[r2SCAN on HSE06 geometries] monoclinic HfO₂, Ti incorporated on the Hf sublattice, charge -1, spin 1/2, about C1 symmetry, nucleus: Hf with 7 O at 2.05 to 2.26 Å, 3.4 Å from the atom with the most spin (remark: hardly checked against measurements for such a metal; the isotropic part lacks core polarization): ¹⁷⁷Hf Fermi contact hyperfine interaction = 7.96 MHz, ¹⁷⁷Hf anisotropic hyperfine parameter b (A∥ = a + 2b) = 0.13 MHz